DFT results

According to WC, PbTe (lead monotelluride) (P6₃/mmc, #194) (remark: doubtful: it includes the strain energy of another functional's geometry) has a ΔE relative to the B1 phase of 42.09 meV/atom. According to rVV10, GeTe (germanium(II) telluride) (Ibam, #72) has a ΔE relative to the B1 phase of 159.1 meV/atom. According to LAK, GeS (germanium(II) sulfide) (R3m, #160) (remark: doubtful: it includes the strain energy of another functional's geometry) has a ΔE relative to the B1 phase of -57.16 meV/atom. At the rev-vdW-DF2 level, orthorhombic germanium(II) selenide shows a ΔE relative to the B1 phase of 0.73 meV/atom. At the PBE level, ScAs (scandium monoarsenide) (P6₃/mmc, #194) (input structure: wurtzite (B4)) (remark: doubtful: it includes the strain energy of another functional's geometry) shows a ΔE relative to the B1 phase of 208.7 meV/atom. At the PBEsol level, LiCl (lithium chloride) (P6₃/mmc, #194) (remark: doubtful: it includes the strain energy of another functional's geometry) shows a ΔE relative to the B1 phase of 105.4 meV/atom. At the CHGNet 0.3.0 (machine-learned potential) level, rock salt iron monoxide (initial structure: I4/mmm) shows a ΔE relative to the B1 phase of 0.00 meV/atom. At the PBE level, TlI-type silver monochloride (Cmcm, #63) shows a ΔE relative to the B1 phase of 32.28 meV/atom. At the r²SCAN level, α-caesium chloride (remark: doubtful: it includes the strain energy of another functional's geometry) shows a ΔE relative to the B1 phase of -1.63 meV/atom. At the PET-MAD-S 1.6 (machine-learned potential) level, delta′-niobium(III) nitride shows a ΔE relative to the B1 phase of -21.46 meV/atom. According to RPBE, BaS (barium monosulfide) (P6₃/mmc, #194) (NiAs-type before relaxation) (remark: doubtful: it includes the strain energy of another functional's geometry) has a ΔE relative to the B1 phase of 100.2 meV/atom. At the r²SCAN level, CsCl-type AgBr (Pm-3m) shows a ΔE relative to the B1 phase of 179.8 meV/atom.